Relaxed structures from a DFT study of Ni on Si's site in SiGe (F-43m); an ordered alloy

They can include metastable forms, forms that only their symmetry keeps from distorting, and reference structures, such as a clean host or a free molecule. Many lattices were held, and may come from another functional. Learned potentials proposed many of the starting structures, and made any amorphous part.

A supercell with the defect (108 Ge, 1 Ni and 107 Si atoms, charge -2, net moment 2 μB), relaxed in HSE06:
216
Lattice="-0.0001 0 -16.6403 16.6402 0 0.0001 0 -16.6402 0" pbc="T T T"
Ge 2.808 -2.799 -16.608
Si 1.349 -15.286 -15.292
Si 6.919 -15.265 -15.265
Si 12.488 -15.254 -15.256
Si 4.15 -12.491 -15.264
Si 9.707 -12.483 -15.255
Si 15.254 -12.488 -15.256
Si 1.386 -9.706 -15.257
Si 6.933 -9.711 -15.254
Si 12.484 -9.706 -15.256
Si 4.163 -6.933 -15.25
Si 9.711 -6.934 -15.254
Si 15.266 -6.917 -15.266
Si 6.933 -4.163 -15.25
Si 12.49 -4.15 -15.264
Si 9.707 -1.386 -15.256
Si 15.284 -1.349 -15.291
Si 1.432 -4.17 -15.242
Si 4.176 -1.43 -15.238
Ge 0.012 -13.877 -13.877
Ge 5.542 -13.871 -13.872
Ge 11.096 -13.87 -13.87
Ge 2.773 -11.097 -13.87
Ge 8.32 -11.097 -13.867
Ge 13.871 -11.096 -13.87
Ge 0.001 -8.316 -13.87
Ge 5.546 -8.323 -13.867
Ge 11.098 -8.32 -13.867
Ge 8.323 -5.547 -13.867
Ge 13.872 -5.541 -13.872
Ge 0.008 -2.768 -13.898
Ge 11.097 -2.773 -13.87
Ge 2.769 -0.008 -13.897
Ge 8.316 -0.001 -13.869
Ge 13.876 -0.011 -13.876
Ge 2.768 -5.568 -13.846
Ge 5.57 -2.768 -13.844
Si 4.149 -15.265 -12.495
Si 9.706 -15.255 -12.484
Si 15.255 -15.255 -12.489
Si 1.384 -12.483 -12.483
Si 6.93 -12.486 -12.483
Si 12.482 -12.481 -12.483
Si 4.16 -9.711 -12.48
Si 9.707 -9.707 -12.482
Si 15.255 -9.705 -12.485
Si 1.392 -6.95 -12.464
Si 6.933 -6.933 -12.481
Si 12.486 -6.93 -12.484
Si 4.164 -4.163 -12.481
Si 9.711 -4.16 -12.48
Si 15.266 -4.148 -12.495
Si 1.388 -1.387 -12.496
Si 6.951 -1.391 -12.462
Si 12.482 -1.384 -12.483
Ge 2.774 -13.871 -11.098
Ge 8.319 -13.87 -11.095
Ge 13.869 -13.869 -11.098
Ge 0.002 -11.093 -11.096
Ge 5.546 -11.097 -11.093
Ge 11.095 -11.095 -11.095
Ge 2.774 -8.33 -11.083
Ge 8.32 -8.32 -11.093
Ge 13.87 -8.319 -11.095
Ge 0.001 -5.544 -11.098
Ge 5.547 -5.547 -11.091
Ge 11.098 -5.546 -11.094
Ge 2.772 -2.772 -11.099
Ge 8.331 -2.774 -11.083
Ge 13.871 -2.774 -11.098
Ge 0.003 -0.003 -11.1
Ge 5.544 -0.001 -11.098
Ge 11.093 -0.002 -11.095
Si 1.386 -15.256 -9.708
Si 6.929 -15.255 -9.708
Si 12.481 -15.254 -9.71
Si 4.158 -12.483 -9.707
Si 9.706 -12.481 -9.708
Si 15.254 -12.48 -9.71
Si 1.386 -9.711 -9.703
Si 6.932 -9.707 -9.706
Si 12.482 -9.706 -9.708
Si 4.16 -6.934 -9.703
Si 9.707 -6.932 -9.706
Si 15.255 -6.93 -9.708
Si 1.386 -4.157 -9.707
Si 6.934 -4.16 -9.703
Si 12.484 -4.158 -9.707
Si 4.157 -1.386 -9.707
Si 9.711 -1.386 -9.703
Si 15.256 -1.386 -9.708
Ge -0.001 -13.866 -8.321
Ge 5.544 -13.87 -8.318
Ge 11.094 -13.868 -8.32
Ge 2.773 -11.092 -8.321
Ge 8.319 -11.095 -8.319
Ge 13.869 -11.094 -8.32
Ge 0.002 -8.319 -8.321
Ge 5.546 -8.32 -8.316
Ge 11.095 -8.319 -8.319
Ge 2.773 -5.544 -8.317
Ge 8.32 -5.546 -8.316
Ge 13.87 -5.544 -8.318
Ge 0.002 -2.771 -8.316
Ge 5.544 -2.773 -8.317
Ge 11.091 -2.773 -8.322
Ge 2.77 -0.002 -8.315
Ge 8.318 -0.002 -8.321
Ge 13.866 0.001 -8.321
Si 4.158 -15.254 -6.926
Si 9.704 -15.254 -6.933
Si 15.258 -15.257 -6.932
Si 1.388 -12.475 -6.939
Si 6.93 -12.481 -6.932
Si 12.482 -12.481 -6.932
Si 4.158 -9.706 -6.929
Si 9.706 -9.706 -6.932
Si 15.254 -9.704 -6.933
Si 1.384 -6.931 -6.932
Si 6.93 -6.93 -6.928
Si 12.482 -6.931 -6.932
Si 4.15 -4.15 -6.923
Si 9.706 -4.158 -6.93
Si 15.254 -4.158 -6.926
Si 1.385 -1.385 -6.92
Si 6.931 -1.384 -6.931
Si 12.473 -1.388 -6.941
Ge 2.761 -13.862 -5.552
Ge 13.859 -2.763 -5.555
Ge 16.636 -16.636 -5.534
Ge 8.316 -13.869 -5.544
Ge 13.869 -13.869 -5.545
Ge -0.001 -11.092 -5.547
Ge 5.544 -11.096 -5.543
Ge 11.094 -11.094 -5.545
Ge 2.774 -8.315 -5.542
Ge 8.319 -8.319 -5.544
Ge 13.869 -8.316 -5.544
Ge 0.011 -5.538 -5.538
Ge 5.541 -5.542 -5.542
Ge 11.096 -5.544 -5.543
Ge 2.77 -2.769 -5.524
Ge 8.316 -2.774 -5.543
Ge 5.538 -0.012 -5.537
Ge 11.092 0.001 -5.547
Si 1.408 -15.257 -4.157
Si 6.924 -15.255 -4.158
Si 12.481 -15.257 -4.156
Si 4.157 -12.488 -4.159
Si 9.704 -12.48 -4.16
Si 15.258 -12.482 -4.156
Si 1.386 -9.705 -4.158
Si 6.929 -9.705 -4.158
Si 12.481 -9.704 -4.16
Si 9.705 -6.93 -4.159
Si 15.255 -6.924 -4.159
Si 12.487 -4.158 -4.16
Si 9.706 -1.386 -4.158
Si 15.25 -1.406 -4.163
Si 4.148 -6.917 -4.148
Si 1.348 -4.121 -4.13
Si 6.919 -4.149 -4.148
Si 4.122 -1.349 -4.129
Ge 13.879 -16.636 -2.778
Ge 5.537 -13.877 -2.761
Ge 11.092 -13.866 -2.774
Ge 16.636 -13.881 -2.777
Ge 2.77 -11.098 -2.771
Ge 8.318 -11.093 -2.771
Ge 13.867 -11.092 -2.774
Ge 0.003 -8.313 -2.771
Ge 5.544 -8.316 -2.772
Ge 11.092 -8.319 -2.772
Ge 2.768 -5.514 -2.764
Ge 8.316 -5.545 -2.772
Ge 13.876 -5.538 -2.762
Ge 5.517 -2.768 -2.765
Ge 11.098 -2.771 -2.772
Ge 8.314 -0.002 -2.771
Ge 0.043 -2.658 -2.73
Ge 2.659 -0.053 -2.721
Si 4.122 -15.286 -1.424
Si 9.706 -15.255 -1.387
Si 15.255 -15.255 -1.366
Si 1.385 -12.495 -1.389
Si 6.93 -12.483 -1.39
Si 12.474 -12.474 -1.385
Si 4.157 -9.706 -1.387
Si 9.711 -9.711 -1.387
Si 15.256 -9.705 -1.387
Si 6.95 -6.95 -1.382
Si 1.388 -6.917 -1.386
Si 12.482 -6.931 -1.39
Si 9.707 -4.157 -1.387
Si 15.284 -4.121 -1.426
Si 6.918 -1.387 -1.386
Si 12.494 -1.385 -1.389
Si 4.173 -4.171 -1.342
Ni 1.454 -1.467 -1.316
Ge 0.05 -0.051 -0.115
Ge 2.77 -13.89 -0.004
Ge 8.316 -13.871 0
Ge 13.861 -13.861 -0.012
Ge 0.002 -11.098 -0.003
Ge 5.544 -11.097 0
Ge 11.093 -11.092 -0.001
Ge 2.772 -8.314 -0.001
Ge 8.33 -8.33 0.001
Ge 13.872 -8.315 0
Ge 5.568 -5.568 -0.006
Ge 0.009 -5.514 -0.005
Ge 11.097 -5.544 0
Ge 8.315 -2.772 -0.001
Ge 13.89 -2.77 -0.003
Ge 5.517 -0.007 -0.004
Ge 11.098 -0.002 -0.003
